Calculated properties

Y3ScAg2 (P4/mmm) by HSEsol → calculated energy band gap 0.00 eV
rhombohedral As₆Ga₇P (R3m), neutral V_Ga center (site 7 of 7), 42 atoms/cell by HSE06 → calculated maximum bandgap in the neighbourhood of the Fermi energy 0.567 eV, calculated energy separation between the highest filled and lowest empty states 0.000 eV
tetragonal SrGa₂O₄ (strontium gallate) (I-42d), neutral Srᵢ center, 28 atoms/cell by r2SCAN → calculated maximum bandgap in the neighbourhood of the Fermi energy 2.004 eV, calculated energy separation between the highest filled and lowest empty states 2.004 eV; vs lab value: undoped SrGa2O4 (phase not stated): optical gap = 4.7 eV (optical absorption)
tetragonal Al₃Zr₅(101) surface (I4/mcm), slab thickness = 7.2 Å by r2SCAN → work function 3.76 eV; vs lab value: Al3Zr5 (phase not stated): work function = 3 eV (1550 K, approximate)
L12 MnNi3 (Pm-3m), Mo substituting for Ni, 16.7% Mo by r2SCAN+rVV10 (remark: doubtful: the average over energy may be far from the value at the Fermi level itself, and can even change the other way) → N(E) within ~0.4 eV of EF 0.663 states/eV per atom, spin polarisation near the Fermi level -45.64 %
monoclinic AgBaBiTe₃ (P2₁/m) by PET-OMat-S+D3(BJ) (machine-learned potential) → V/N 33.4 A^3/atom
Ga7N2P2As3 (P1), C substituting for N (site 2 of 2), 1 in 4 by r2SCAN → a 3.667 Å, cell length b 6.434 Å, unit-cell edge length c 11.38 Å, mean dopant–neighbour distance over the 4 closest atoms 2.047 Å, ΔV_atom/V_atom 0.300 %
tetragonal RhW(110) surface (P4/mmm), slab thickness = 9.7 Å by PBEsol → N(E) within ~0.2 eV of EF 0.853 states/eV per atom
rhombohedral SnS₂ (tin disulfide) (R-3m) by HSE06+D3(BJ) → calculated maximum bandgap in the neighbourhood of the Fermi energy 2.162 eV, calculated energy separation between the highest filled and lowest empty states 2.162 eV; vs lab value: SnS2 (hexagonal, P-3m1): band gap = 2.3 eV
orthorhombic Hf₂IrPd (Cmcm) by OFR2 (remark: doubtful: it includes the strain energy of another functional's geometry) → formation enthalpy -0.86 eV/atom
orthorhombic KTl (Cmce), neutral Oᵢ center, supercell size: 24 atoms, chemical potential limit: Tl-rich by HSE06 (remark: doubtful: it includes the strain energy of another functional's geometry) → E_form -2.10 eV
trigonal H₆LiRb₂Rh (P-3m1), neutral V_Rh center, 60-site supercell, all Δμ = 0 relative to the elemental phases by LDA (remark: doubtful: it includes the strain energy of another functional's geometry) → E_form 9.29 eV